Calculations on an O atom (bonded to 2 In and 2 Zn; 2.50 Å from the defect) at interstitial H (charge -1; as H on metal; nearest metals Zn at 1.6 Å, Zn at 1.6 Å, In at 2.9 Å, In at 2.9 Å and In at 3.2 Å) in amorphous oxide of In and Zn in the atomic ratio 1:1 with r²SCAN (remark: such values missed their lab check; a learned potential made the glass; usually not the lowest form at this charge; includes a lasting rearrangement of the glass) yield a quadrupole coupling C_Q of ¹⁷O of 4.25 MHz and a field-gradient asymmetry η of 0.74.
Calculations on gaseous WI2 (name: tungsten diiodide) with binary-encounter-Bethe (BEB) theory on G0W0 levels//ωB97X-D3(BJ) (remark: not checked against measurements) yield a total electron-impact ionization cross section at 8 eV of 0.0302 Å², a total electron-impact ionization cross section at 10 eV of 0.538 Å², a total electron-impact ionization cross section at 12 eV of 2.61 Å², a total electron-impact ionization cross section at 15 eV of 6.20 Å², a total electron-impact ionization cross section at 20 eV of 10.5 Å² and a total electron-impact ionization cross section at 30 eV of 15.2 Å².
Calculations on the gas-phase protolysis TiBr3F + HF → TiBr2F2 + HBr with PW6B95-D3(BJ)//ωB97X-D3(BJ) (remark: the same calculation in ωB97M-V missed its lab check on activation energies) yield an activation enthalpy at 298 K (from separated reactants, singlet path) of 31.5 kJ/mol.
With RPBE//r2SCAN+rVV10, we obtain for the reaction S(g) → S(surface) on Ru(10$\bar{1}$0) + 4.4 S/nm² (adsorbed on the bare surface) (cell area 0.92 nm²) (remark: r2SCAN+rVV10 missed its lab check; r2SCAN+rVV10's magnetism here may be an artefact) a mean reaction energy (from zero up to this coverage) of -5.33 eV.
With r²SCAN, we obtain for an O atom (bonded to 4 In; 2.66 Å from the defect) (the higher in shift of 2 such) at an O vacancy with one H 3.1 Å away (charge -1; as H on metal; the missing O was bonded to 4 In; the metals nearest to the vacant site are In at 1.7 Å, In at 1.9 Å, In at 2.2 Å, In at 3.1 Å and In at 3.7 Å) in amorphous In-Ga-Zn oxide (In:Ga:Zn = 10:1:1) (remark: not checked against measurements; a learned potential made the glass; it may ionize in a larger cell; metals trap two of the electrons, and in HSE06 such forms are almost never as stable as charge +1; without the cell's charged background, about 0.2 eV higher per unit of positive charge; with the core hole its sign may differ) an initial-state O 1s binding-energy shift (relative to its element's mean in the defect-free film) of 0.34 eV and an initial-state O 1s binding-energy shift (relative to the same atom without the defect) of -0.18 eV.
Calculations on Hf on Ga's site next to Li on Ga's site in β-Ga2O3 [C2/m] (charge +1, spin 1, on the Ga site with 4 O at a mean 1.84 Å and the Ga site with 6 O at a mean 2.00 Å, about C1 symmetry, nucleus: Ga with 4 O at 1.82 to 1.89 Å, 3.55 Å from the atom with the most spin) with r2SCAN on HSE06 geometries (remark: the isotropic part lacks core polarization; in a test radical the isotropic part was over 25% off the all-electron value) yield an isotropic ⁶⁹Ga hyperfine coupling a of -41.2 MHz and an axial ⁶⁹Ga hyperfine coupling b (A∥ = a + 2b) of 0.72 MHz.
With rev-vdW-DF2, we obtain for Sc_Zr in ZrSi$_{2}$(021) (Si-terminated, site depth 1.1 Å) (b > a > c) (remark: this method missed its lab check on pure metals) a substitution energy (Sc taken from solid Sc, Zr returned to solid Zr) of 0.13 eV and a segregation energy (from the like site 4.6 Å deep, negative if this site is favored) of -0.21 eV.
With GGA-PBEsol, we obtain for the band of the symmetric Ta-C stretch of CH bonded to two C and two Ta (mixed with the skeletal bend at CH bonded to two C and two Ta; the higher in wavenumber of 2 such; one mode per cell) at the reacting site after the step RuCp2 → Ru(C5H5)* + C5H5* on bare Ta(110) (1.2 nm² cell) (remark: such values missed their lab check in r2SCAN+rVV10; the product may have lower forms) a harmonic wavenumber of 400 cm-1.